Calculated properties

When Cu2 Mg3 Sr1 in P6/mmm, no. 191 is calculated with r2SCAN, the mean Bader basin volume (Sr) is 21.2 Å³, the mean Bader basin volume (Mg) is 10.9 Å³ and the mean Bader basin volume (Cu) is 38.7 Å³.

When Br6 Cd1 K1 V1 in C2/c, no. 15 is calculated with r2SCAN+U+rVV10, the mean Bader basin volume (K) is 21.9 Å³, the mean Bader basin volume (Cd) is 17.0 Å³, the mean Bader basin volume (V) is 10.4 Å³ and the mean Bader basin volume (Br) is 38.5 Å³.

When Ag1 Ba2 O3 in Immm, no. 71 is calculated with r2SCAN, the mean Bader basin volume (Ag) is 17.8 Å³, the mean Bader basin volume (Ba) is 23.7 Å³ and the mean Bader basin volume (O) is 14.6 Å³.

We ran r2SCAN+rVV10 on Cs1 Fe1 Se3 Ti1 in P2_1/m, no. 11 and found that its mean Bader basin volume (Cs) is 36.0 Å³, its mean Bader basin volume (Fe) is 13.0 Å³, its mean Bader basin volume (Ti) is 10.3 Å³ and its mean Bader basin volume (Se) is 31.6 Å³.

When Nb2 Ni9 Y1 in R-3m, no. 166 is calculated with r2SCAN, the mean Bader basin volume (Y) is 13.6 Å³, the mean Bader basin volume (Nb) is 14.4 Å³ and the mean Bader basin volume (Ni) is 12.5 Å³.

We ran r2SCAN on Sc4Mg5Pd2 in P2/m and found that its mean Bader basin volume (Sc) is 15.0 Å³, its mean Bader basin volume (Mg) is 22.4 Å³ and its mean Bader basin volume (Pd) is 35.9 Å³.

We ran r2SCAN on CrAu3 in I4/mmm and found that its mean Bader basin volume (Cr) is 11.3 Å³ and its mean Bader basin volume (Au) is 18.9 Å³.

We ran r2SCAN+rVV10 on Cs2Hg3I8·H2O in Cm, no. 8 and found that its mean Bader basin volume (Cs) is 40.6 Å³, its mean Bader basin volume (Hg) is 27.8 Å³, its mean Bader basin volume (O) is 21.2 Å³, its mean Bader basin volume (H) is 2.9 Å³ and its mean Bader basin volume (I) is 49.0 Å³.

We ran r2SCAN on TiV5Mo6 in Immm and found that its mean Bader basin volume (Ti) is 9.9 Å³, its mean Bader basin volume (V) is 10.9 Å³ and its mean Bader basin volume (Mo) is 18.2 Å³.

We ran r2SCAN+rVV10 on Li1 Te2 Tl1 Zn1 in C2/m, no. 12 and found that its mean Bader basin volume (Li) is 3.8 Å³, its mean Bader basin volume (Tl) is 32.7 Å³, its mean Bader basin volume (Zn) is 17.0 Å³ and its mean Bader basin volume (Te) is 43.8 Å³.

We ran r2SCAN+U on Ba1 F7 Fe1 Ni1 in Cc, no. 9 and found that its mean Bader basin volume (Ba) is 23.3 Å³, its mean Bader basin volume (Ni) is 8.8 Å³, its mean Bader basin volume (Fe) is 7.2 Å³ and its mean Bader basin volume (F) is 13.1 Å³.

We ran r2SCAN on Ga2 Hf1 Sc1 in Amm2, no. 38 and found that its mean Bader basin volume (Sc) is 11.9 Å³, its mean Bader basin volume (Hf) is 17.4 Å³ and its mean Bader basin volume (Ga) is 23.5 Å³.

When Y2Co4AlGe3 in P-4m2 is calculated with r2SCAN, the mean Bader basin volume (Y) is 14.8 Å³, the mean Bader basin volume (Co) is 16.2 Å³, the mean Bader basin volume (Al) is 8.1 Å³ and the mean Bader basin volume (Ge) is 18.4 Å³.

We ran r2SCAN on Ir1 La6 Mg23 in Fm-3m, no. 225 and found that its mean Bader basin volume (La) is 28.8 Å³, its mean Bader basin volume (Mg) is 24.7 Å³ and its mean Bader basin volume (Ir) is 33.7 Å³.

We ran r2SCAN on P2 Sc6 Se3 Te1 in C2/m, no. 12 and found that its mean Bader basin volume (Sc) is 11.4 Å³, its mean Bader basin volume (P) is 28.3 Å³, its mean Bader basin volume (Te) is 34.2 Å³ and its mean Bader basin volume (Se) is 30.1 Å³.

When Br1 Cl3 H2 Y2 in P3m1, no. 156 is calculated with r2SCAN+rVV10, the mean Bader basin volume (Y) is 13.4 Å³, the mean Bader basin volume (H) is 7.3 Å³, the mean Bader basin volume (Br) is 32.6 Å³ and the mean Bader basin volume (Cl) is 28.9 Å³.